HSE06 gives Au on Si's site near the interface of pseudomorphic Si0.75Ge0.25 on Si(001) (2.1 Å into the Si₀.₇₅Ge₀.₂₅ from interface 1, site bonded to 4 Si) (remark: one site in one model; this method missed its lab check) an isotropic Au-197 hyperfine coupling of the atom with the most spin (charge state 0) of -34.9 MHz.